First-principles data

amorphous InGaZnO4, O atom (neighbours Ga at 1.84 Å (which has 4 O), Ga at 1.95 Å (5 O), In at 2.12 Å (6 O)), defect-free, quenched sample 7, rearranged to a lower form, 1 eV broadening, energy scale calibrated to ZnO's measured peak
functional: LAK with a full core hole on r2SCAN geometries
remark: not checked against measurements; a learned potential made the glass
O K-edge XAS peak cross-section (1st of 3 peaks): 0.96 Mb
cross section at the 2nd of 3 maxima in the O K-edge NEXAFS: 0.76 Mb
oxygen K-edge X-ray absorption cross section at peak 3 of 3: 0.66 Mb

amorphous ternary oxide containing indium and zinc in a mole ratio of 1 to 1, O atom (neighbours Zn at 2.02 Å (which has 3 O), Zn at 2.03 Å (5 O), In at 2.06 Å (5 O), In at 2.15 Å (5 O); 2.67 Å from the defect) at an O vacancy (charge 0; the missing O was bonded to 3 In and 1 Zn; nearest metals Zn at 1.8 Å, In at 2.0 Å, In at 2.5 Å, In at 2.7 Å and Zn at 2.8 Å), 1 eV broadening, energy scale calibrated to ZnO's measured peak
functional: LAK with a full core hole on r2SCAN geometries
remark: not checked against measurements; a learned potential made the glass
O K-edge XAS peak cross-section (1st of 4 peaks): 0.74 Mb
cross section at the 2nd of 4 maxima in the O K-edge NEXAFS: 0.80 Mb
oxygen K-edge X-ray absorption cross section at peak 3 of 4: 0.89 Mb
O K-edge XAS intensity at the top of peak 4 of 4 (as a cross section): 0.39 Mb

amorphous mixed oxide of indium, gallium and zinc in the atomic proportions 1:3:6, O atom (neighbours Ga at 1.91 Å (which has 4 O), Zn at 1.93 Å (4 O), Zn at 2.01 Å (4 O), Zn at 2.11 Å (4 O)), defect-free, quenched sample 4, 1 eV broadening, energy scale calibrated to ZnO's measured peak
functional: r2SCAN with a full core hole
remark: not checked against measurements; a learned potential made the glass
O K-edge XAS peak cross-section (1st of 2 peaks): 1.19 Mb
cross section at the 2nd of 2 maxima in the O K-edge NEXAFS: 0.90 Mb

amorphous In-Ga-Zn oxide (In:Ga:Zn = 10:1:1), O atom (neighbours In at 2.07 Å (which has 5 O), In at 2.10 Å (6 O), In at 2.13 Å (6 O); 2.88 Å from the defect) at an O vacancy (charge 0; the missing O was bonded to 3 In; nearest metals In at 1.9 Å, In at 2.0 Å, In at 2.3 Å, In at 3.5 Å and In at 3.8 Å), 1 eV broadening, energy scale calibrated to ZnO's measured peak
functional: LAK with a full core hole on r2SCAN geometries
remark: not checked against measurements; a learned potential made the glass; it may ionize in a larger cell
O K-edge XAS peak cross-section (1st of 2 peaks): 0.76 Mb
cross section at the 2nd of 2 maxima in the O K-edge NEXAFS: 0.88 Mb

amorphous ternary oxide containing indium and gallium in a mole ratio of 1 to 1, O atom (neighbours Ga at 1.81 Å (which has 4 O), In at 2.12 Å (5 O), In at 2.12 Å (6 O)), defect-free, quenched sample 2, rearranged to a lower form, 1 eV broadening, energy scale calibrated to ZnO's measured peak
functional: r2SCAN with half a core hole
remark: not checked against measurements; a learned potential made the glass
O K-edge XAS peak cross-section (1st of 4 peaks): 0.90 Mb
cross section at the 2nd of 4 maxima in the O K-edge NEXAFS: 1.08 Mb
oxygen K-edge X-ray absorption cross section at peak 3 of 4: 0.49 Mb
O K-edge XAS intensity at the top of peak 4 of 4 (as a cross section): 0.51 Mb

amorphous mixed oxide of indium, gallium and zinc in the atomic proportions 3:1:1, O atom (neighbours Zn at 1.97 Å (which has 4 O), In at 2.14 Å (6 O), In at 2.31 Å (6 O), In at 2.51 Å (6 O)), defect-free, quenched sample 1, 1 eV broadening, energy scale calibrated to ZnO's measured peak
functional: r2SCAN with a full core hole
remark: not checked against measurements; a learned potential made the glass
O K-edge XAS peak cross-section (1st of 2 peaks): 1.01 Mb
cross section at the 2nd of 2 maxima in the O K-edge NEXAFS: 0.68 Mb

amorphous In-Zn oxide (In:Zn = 1:3), mean spectrum of 32 random O atoms, defect-free, 1 eV broadening, energy scale calibrated to ZnO's measured peak
functional: r2SCAN with a full core hole
remark: not checked against measurements; a learned potential made the glass
absorption cross-section at the only O K-edge peak: 0.94 Mb

amorphous mixed oxide of indium, gallium and zinc in the atomic proportions 5:1:3, O atom (neighbours Zn at 1.91 Å (which has 4 O), Zn at 1.99 Å (5 O), In at 2.13 Å (5 O), Zn at 2.35 Å (5 O)), defect-free, quenched sample 2, 1 eV broadening, energy scale calibrated to ZnO's measured peak
functional: LAK with a full core hole on r2SCAN geometries
remark: not checked against measurements; a learned potential made the glass
absorption cross-section at the only O K-edge peak: 1.01 Mb

Ga2O3 in the amorphous phase, O atom (neighbours Ga at 1.81 Å (which has 5 O), Ga at 1.90 Å (6 O), Ga at 2.23 Å (5 O)), defect-free, quenched sample 3, 1 eV broadening, energy scale calibrated to ZnO's measured peak
functional: r2SCAN with a full core hole
remark: not checked against measurements; a learned potential made the glass
O K-edge XAS peak cross-section (1st of 3 peaks): 1.05 Mb
cross section at the 2nd of 3 maxima in the O K-edge NEXAFS: 0.80 Mb
oxygen K-edge X-ray absorption cross section at peak 3 of 3: 0.97 Mb

In2O3 in the amorphous phase, O atom (neighbours In at 2.11 Å (which has 5 O), In at 2.11 Å (5 O), In at 2.15 Å (5 O), In at 2.30 Å (5 O)), defect-free, quenched sample 3, 1 eV broadening, energy scale calibrated to ZnO's measured peak
functional: r2SCAN with half a core hole
remark: not checked against measurements; a learned potential made the glass
O K-edge XAS peak cross-section (1st of 3 peaks): 1.37 Mb
cross section at the 2nd of 3 maxima in the O K-edge NEXAFS: 0.62 Mb
oxygen K-edge X-ray absorption cross section at peak 3 of 3: 0.50 Mb

amorphous In-Ga-Zn oxide (In:Ga:Zn = 1:2:1), O atom (neighbours Ga at 1.83 Å (which has 4 O), Ga at 1.85 Å (4 O), Zn at 1.99 Å (4 O); 3.11 Å from the defect) at an O vacancy (charge +2; the missing O was bonded to 3 Ga; nearest metals Ga at 2.5 Å, Ga at 2.6 Å, Ga at 2.8 Å, Zn at 3.5 Å and Ga at 3.6 Å), 1 eV broadening, energy scale calibrated to ZnO's measured peak
functional: r2SCAN with a full core hole
remark: not checked against measurements; a learned potential made the glass; includes a lasting rearrangement of the glass
O K-edge XAS peak cross-section (1st of 4 peaks): 0.90 Mb
cross section at the 2nd of 4 maxima in the O K-edge NEXAFS: 1.21 Mb
oxygen K-edge X-ray absorption cross section at peak 3 of 4: 0.64 Mb
O K-edge XAS intensity at the top of peak 4 of 4 (as a cross section): 0.46 Mb